DFT results

## strontium calcium titanium oxide (SrCaTi2O6) (Fm-3m, cubic)
GGA-PBE results
atomic volume: 12.1 Å3/atom

## rhodium sulfide (Rh2S3) (R-3c, rhombohedral), Pb substitutional on Rh (PbRh), 1 in 12
GGA-PBE results
lattice parameter a: 6.083 Å
c lattice constant: 16.13 Å
mean dopant-site bond length (CN = 6): 2.701 Å
volume change per atom: 4.316 %

## AlIn2GaTeSe3 (Cm)
PET-OMAD-S+D3(BJ) (machine-learned potential) results
formation energy from the elements: -0.41 eV atom⁻¹

## Bi4SSe5 (C2/m, monoclinic), nanosheet, 1 layer
PBE+D3(BJ) results
energy of cleavage: 0.40 J/m^2

## mercury tin nitride (HgSnN2) (P3m1, trigonal)
GGA-PBEsol results
atomic volume: 16.1 Å3/atom

## ThAgPO, (100) thin film, about 8 Å thick (on the ordered crystal's own axes), with Hf for the outermost Th
HSE results
computed band gap: 0.81 eV

## CrSiTeS2, nanosheet
DFT-LDA results
remark: not the ground state; doubtful: it includes the strain energy of another functional's geometry
formation energy from the elements: -0.44 eV atom⁻¹

## wurtzite BP (P63mc)
RPBE results
remark: doubtful: it includes the strain energy of another functional's geometry
formation energy from the elements: -0.40 eV atom⁻¹
experiment: BP (phase not stated): formation enthalpy = -27.6 kcal/mol, or -0.598 eV/atom (298 K, crystalline, fluorine bomb calorimetry)

## tantalum niobium carbide (TaNbC2) (P-6m2, hexagonal)
vdW-DF results
remark: doubtful
density of states N(E) averaged over approximately E_F ± 0.4 eV: 0.391 states/eV per atom

## intermetallic CuAuSn (I4/mmm, tetragonal)
revPBE results
remark: doubtful: it includes the strain energy of another functional's geometry
formation energy from the elements: -0.06 eV atom⁻¹

## B2 CoFe (Pm-3m, cubic), Pd substitutional on Co (PdCo), 6.25% Pd
GGA-PBE results
lattice parameter a: 2.856 Å
mean dopant-site bond length (CN = 8): 2.550 Å
volume change per atom: 1.525 %

## SnBiSbTe4 (C2/m), sheet, 2 layers
r2SCAN+rVV10 results
ionization energy: 4.92 eV

## As2Se3 (C2/m, monoclinic), nanosheet, 2 layers
HSE results
electron affinity χ: 4.29 eV

## CrMnAs2, (010) film, about 12 Å thick (on the ordered crystal's own axes), with Fe for the outermost Cr
GGA-PBEsol results
density of states N(E) averaged over approximately E_F ± 0.2 eV: 0.710 states/eV per atom
spin polarisation of the electronic states near the Fermi level: -15.79 %

## 3C-Ag, (111) surface, 12.0 Å film
PBE+D3(BJ) results
surface formation energy: 1.36 J/m^2
experiment: Ag (Fm-3m): mean surface energy = 1.14 J/m² (crystal-vapor)

## rock-salt PbSe (Fm-3m, cubic), Cl substitutional on Se (ClSe), 1 in 16
GGA-PBEsol results
lattice parameter a: 6.109 Å
mean dopant-site bond length (CN = 6): 3.135 Å
volume change per atom: 0.226 %

## Zn4SeS3 (P-43m, cubic)
GGA-PBE results
formation energy from the elements: -0.77 eV atom⁻¹

## Hf2GeN4 (Imma)
GLLB-SC results
electron band mass: 0.39 m₀

## LiCuS2 (Pnnm)
PBE+D3(BJ) results
computed lowest direct bandgap: 0.913 eV

## SnSi2O6 (C2, monoclinic), neutral Si on the Sn site (SiSn), 36-atom cell, from the pure elements
GGA-PBE results
formation energy E_f: -4.22 eV

## nickel cobalt germanide (NiCo2Ge2) (P3m1, trigonal), (11-20) surface, 5.7 Å film
DFT-LDA results
average nearest-neighbor distance ⟨d_NN⟩: 2.317 Å
separation of the film's two opposite outermost atomic planes: 4.118 Å
shortest nearest-neighbor distance: 2.254 Å

## barium niobium oxide (Ba4Nb2O9) (P63/m, hexagonal), Hf substitutional on Nb (HfNb), 1 in 4
GGA-PBEsol results
lattice parameter a: 6.093 Å
c lattice constant: 16.57 Å
mean dopant-site bond length (CN = 3): 1.985 Å
volume change per atom: 1.071 %

## RbLuOS (R3m, rhombohedral)
MACE-MPA-0 (machine-learned potential) results
atomic volume: 21.0 Å3/atom

## NiAs-type AlAs, neutral Al vacancy (VAl), 72-atom cell, As-rich
SevenNet-l3i5 (machine-learned potential) results
formation energy E_f: 0.44 eV